{"formula": "ScMn3Si", "sg": "Pnma", "xc": "r²SCAN", "net moment [μB per atom]": 0.00}
{"formula": "HfMnSiH", "sg": "P4/nmm", "xc": "r²SCAN", "net moment [μB per atom]": 0.56}
{"formula": "Y3GeTaCl5", "sg": "P1", "xc": "r²SCAN+rVV10", "remark": "the magnetic order is undecided", "net moment [μB per atom]": 0.00}
{"formula": "Cu2NiF8", "sg": "P21", "xc": "r²SCAN+U", "net moment [μB per atom]": 0.00}
{"formula": "Tm8Te", "sg": "P-62m", "xc": "r²SCAN", "remark": "4f moments left out", "net moment [μB per atom]": 0.00}
{"formula": "Co4NiIr5", "sg": "P2/m", "xc": "r²SCAN", "net moment [μB per atom]": 0.99}
{"formula": "LiFe2Mo3N6", "sg": "Cmcm", "xc": "GGA-PBEsol", "net moment [μB per atom]": 0.00}
{"formula": "MgPtMoO6", "sg": "Pna21", "xc": "r²SCAN", "net moment [μB per atom]": 0.00}
{"formula": "Cs3Na2Mn2F9", "sg": "I4/mmm", "xc": "r²SCAN+U", "net moment [μB per atom]": 0.00}
{"formula": "CrIr2", "sg": "Cmcm", "xc": "r²SCAN", "net moment [μB per atom]": 0.17}
{"formula": "Ti2MnCu", "sg": "Fm-3m", "xc": "r²SCAN", "net moment [μB per atom]": 0.00}
{"formula": "Ni3SiO5", "sg": "R-3", "xc": "r²SCAN+U", "net moment [μB per atom]": 0.00}
{"formula": "YRuO4", "sg": "P2/c", "xc": "r²SCAN", "net moment [μB per atom]": 0.00}
{"formula": "NaTh2B3N6", "sg": "P-1", "xc": "r²SCAN+rVV10", "net moment [μB per atom]": 0.00}
{"formula": "Ba2YO4", "sg": "I4/mmm", "xc": "r²SCAN", "net moment [μB per atom]": 0.14}
{"formula": "Sn3O2", "sg": "C2", "xc": "r²SCAN+rVV10", "net moment [μB per atom]": 0.00}
{"formula": "Li3Nb6O11", "sg": "P-3m1", "xc": "r²SCAN", "remark": "the magnetic order is undecided", "net moment [μB per atom]": 0.15}
{"formula": "GaAl3O6", "sg": "R32", "xc": "r²SCAN", "net moment [μB per atom]": 0.00}
{"formula": "CeMnFeB6", "sg": "Pbam", "xc": "r²SCAN", "net moment [μB per atom]": 0.49}
{"formula": "Zr2Re3Os", "sg": "P63/mmc", "xc": "r²SCAN", "net moment [μB per atom]": 0.00}
{"formula": "Cu2MnHfS4", "sg": "Pna21", "xc": "r²SCAN+rVV10", "net moment [μB per atom]": 0.00}
{"formula": "umangite (Cu3Se2)", "xc": "r²SCAN+rVV10", "remark": "the magnetic order is undecided", "net moment [μB per atom]": 0.11}
{"formula": "NaSrBiO4", "sg": "P4122", "xc": "HSE06", "net moment [μB per atom]": 0.00}
{"formula": "Ti2Se5", "sg": "Cmcm", "xc": "r²SCAN+rVV10", "net moment [μB per atom]": 0.00}
{"formula": "Ca2MgO3", "sg": "Pmn21", "xc": "r²SCAN", "net moment [μB per atom]": 0.00}
{"formula": "Li2SrCr2Se5", "sg": "P2/c", "xc": "r²SCAN", "remark": "the magnetic order is undecided", "net moment [μB per atom]": 0.60}
{"formula": "Sr2Ta4H13", "sg": "F-43m", "xc": "r²SCAN", "net moment [μB per atom]": 0.00}
{"formula": "CoAl2Si2", "sg": "C2/m", "xc": "r²SCAN", "net moment [μB per atom]": 0.00}
{"formula": "BiFeO3", "sg": "P21", "xc": "HSE06", "net moment [μB per atom]": 0.00, "observed": "BiFeO3 (perovskite): saturation moment per atom 0.01 μB (in a saturating field, 5 K, weak ferromagnetism of canted antiferromagnet, epitaxial film, SQUID magnetometry)"}
{"formula": "FeScAlVN4", "sg": "P4mm", "xc": "r²SCAN", "net moment [μB per atom]": 0.00}
{"formula": "Cu4VO4", "sg": "Immm", "xc": "HSE06", "net moment [μB per atom]": 0.00}
{"formula": "Bi4Fe2O9", "sg": "R3", "xc": "r²SCAN+rVV10", "net moment [μB per atom]": 0.00}